crystal & symmetry & method & largest zero-frequency second-harmonic coefficient d for co-polarized fields [pm/V] & static Kurtz–Perry effective NLO coefficient d$_{KP}$ [pm/V] \\
\hline
LiPbBiF8 & I-4 & r2SCAN, static, by perturbation theory & 5.07 & 3.71 \\
NbO$_2$I & Pnma, orthorhombic & the static χ⁽²⁾, static, by perturbation theory & 0.00 & 0.00 \\
Sb$_5$O$_7$I & P$\bar{6}$2c, hexagonal & r2SCAN, static, by perturbation theory & 1.12 & 0.77 \\
Ag$_2$Ti$_2$P$_2$S$_{11}$ & Pnma, orthorhombic & the static χ⁽²⁾, static, by perturbation theory & 0.00 & 0.00 \\